First-principles data

ωB97M-V//ωB97X-D3(BJ) predicts that the gas-phase ion-pair formation e⁻ + MoMeCl5 → MoMeCl4⁺ (rearranged) + Cl⁻ + e⁻ (remark: not checked against measurements; far from the other functionals) has a thermochemical threshold energy at 0 K of 5.46 eV.
dielectric-dependent r2SCAN hybrid on r2SCAN geometries predicts that S replacing N at a mixed edge–screw threading dislocation with an a+c Burgers vector in gallium mononitride (GaN) in P6_3mc (Burgers vector 1/3⟨11-23⟩, line along [0001], glide plane (1-100), lowest core structure found, one defect per 10.4 Å of line) (remark: the same calculation in r2SCAN missed its lab check in Si; may not be converged with the cell's size) has a binding energy to the dislocation (positive if they attract, charge +1) of 2.10 eV.
ωB97X-D3(BJ) predicts that gaseous HfMeF⁻ (doublet, anion of: fluoro(methyl)hafnium) has a Hirshfeld charge on the Hf atom of -0.23 e, a Hirshfeld charge on the methyl ligand of -0.42 e, a Hirshfeld charge on the F atom of -0.35 e, a Hirshfeld spin population on the Hf atom of 0.98, a Hirshfeld spin population on the methyl ligand of 0.02 and a Hirshfeld spin population on the F atom of 0.00.
r2SCAN+rVV10 predicts that the reaction Si-O + H2O → Si-OH + H-O of one molecule with one Si-O bond in SiO2 in a low-density amorphous state (at one 1.63 Å bond picked for a low transition state and for a low product, with the attacked Si bonded to 4 O, and the leaving O to 2 Si at an angle of 160° to the bond) (remark: this method missed its lab check on reaction energies; the glass is a bond-switching model) has a reaction energy (from the free gas and the empty glass, negative if favourable) of -0.63 eV.
r2SCAN+rVV10 predicts that a free-standing (010) slab of monoclinic (P21/c) HfO2 with 4 cation layers (bare) (remark: not checked against measurements; it may have no barrier to the lower form; only metastable) has a mean bond length in cation layer 1 (counted from the surface, mean of both faces) of 2.043 Å and a mean bond length in cation layer 2 (counted from the surface, mean of both faces) of 2.111 Å.
LAK gives Pt2ZrIn in Fm-3m (r2SCAN structure) (remark: the lattice has imaginary phonons at 295 K in one or more functionals) a mean Fermi velocity of 7.10 ×10⁵ m/s.
RPBE//rev-vdW-DF2 gives an adlayer of dmbd on Ru(0001) (1.59 nm² cell, dmbd: 2,3-dimethylbutadiene) (remark: not checked against measurements; a forced packing, past saturation; lies above a mixture of thinner and denser layers in rev-vdW-DF2) a mean adsorption energy per adsorbate (negative if bound) (3.1 per nm²) of 0.38 eV.
r2SCAN+rVV10 predicts that Te substituting for S in free-standing monolayer 2H-MoS2 has a most stable charge with Fermi level in mid gap of 0.00 e.
harmonic transition-state theory on rev-vdW-DF2 gives the reaction H2O* + Cl* → HCl* + OH* on Co/Si-terminated CoSi2(110) (remark: this method missed its lab check on barriers) a log10 of the forward rate constant in s⁻¹ (200 °C, per site at unit coverages) of 9.2, a log10 of the forward rate constant in s⁻¹ (300 °C, per site at unit coverages) of 9.7, a log10 of the forward rate constant in s⁻¹ (400 °C, per site at unit coverages) of 10.0 and a log10 of the backward rate constant in s⁻¹ (300 °C, per site at unit coverages) of 11.4.
B2GP-PLYP-D3(BJ)//ωB97X-D3(BJ) gives the gas-phase ion-pair formation e⁻ + FeCl2 → FeCl⁺ + Cl⁻ + e⁻ (remark: not checked against measurements) a thermochemical threshold energy at 0 K of 9.09 eV.
PBE0-D3(BJ)/SMD//B3LYP-D4 predicts that the aqueous cleavage of the Ge-Si bond of GeH2(SiH3)-SiH3 (a cluster model of SiGe) by NH2O⁻ (3 further explicit waters, etchant at 1 mol/L, direct path with no adduct) (remark: this method missed its lab check) has a Gibbs energy of the reactant complex relative to the separated reactants (25 °C) of 30.9 kJ/mol, a Gibbs energy of the intermediate relative to the separated reactants (with the bond broken and a new group on the center, 25 °C) of 110.7 kJ/mol, a Gibbs energy of the second transition state relative to the separated reactants (Ge-O forms and H transfer, 25 °C) of 134.3 kJ/mol and a Gibbs energy of the product complex relative to the separated reactants (25 °C) of 45.9 kJ/mol.
HISS gives a Zr monovacancy (VZr) in monoclinic zirconium oxide in P2_1/c (net spin 1 μB at charge -1 and 0 μB at charge -2, in a metastable form at charge -1) (remark: one charge is never the lowest (negative U); such values missed their lab check) a vertical emission energy if radiative (electron capture at charge -1) of 1.83 eV and a vertical photoionization energy (electron release from charge -2) of 5.28 eV.